DFT results

With DFT (r2SCAN), we obtain for K3H2F in Immm, no. 71 a lowest optical phonon at the zone centre (negative if imaginary) of 95.80 cm⁻¹, a mean electronic relative permittivity of 2.352 and a long-wavelength refractive index (mean over directions) of 1.534.
Calculations on zinc mercury telluride (ZnHg2Te3) in I-4m2, no. 119 with DFT (PBEsol) yield a lowest optical phonon at the zone centre (negative if imaginary) of 21.91 cm⁻¹, a mean lattice thermal conductivity at 300 K of 1.682 W/(m K), a lattice thermal conductivity across the c axis at 300 K of 1.933 W/(m K) and a mean lattice thermal conductivity at 300 K with a single isotope of each element of 1.694 W/(m K).
With DFT (PBEsol), we obtain for copper telluride (Cu7Te) in Fm-3m, no. 225 a lowest optical phonon at the zone centre (negative if imaginary) of 79.33 cm⁻¹, an electron-phonon coupling constant λ of 0.429 and an electrons' mean free path at 300 K of 7.650 nm.
With DFT (PBEsol), we obtain for nickel gallium germanide (Ni4GaGe3) in Im-3m, no. 229 a lowest optical phonon at the zone centre (negative if imaginary) of 27.19 cm⁻¹.
Calculations on CdZn2Te3 in Cc with SevenNet-l3i5+D3(BJ) (machine-learned potential) yield a lowest optical phonon at the zone centre (negative if imaginary) of 27.79 cm⁻¹.
Calculations on Bi2O2Se in I4/mmm (+3% shear strain between [001] and [110]) with DFT (PBEsol) yield a lowest optical phonon at the zone centre (negative if imaginary) of 51.42 cm⁻¹.
Calculations on Al2GaB2P5 in Cm with PET-OMAD-S (machine-learned potential) yield a lowest optical phonon at the zone centre (negative if imaginary) of 97.47 cm⁻¹.
Calculations on Cd6SeTe5 in P3m1, no. 156 with DFT (r2SCAN) yield a lowest optical phonon at the zone centre (negative if imaginary) of 18.72 cm⁻¹, a mean lattice thermal conductivity at 300 K of 4.000 W/(m K), a lattice thermal conductivity across the c axis at 300 K of 4.134 W/(m K) and a mean lattice thermal conductivity at 300 K with a single isotope of each element of 4.048 W/(m K).